DFT results

1. MgGeAs₂ (I4̄2d, #122): r²SCAN+D3(BJ) volume per atom 24.3 Å³ per atom
2. Ga₃AlP₂Sb₂ (Fmm2, #42): PET-OMat-S (machine-learned potential) volume per atom 25.2 Å³ per atom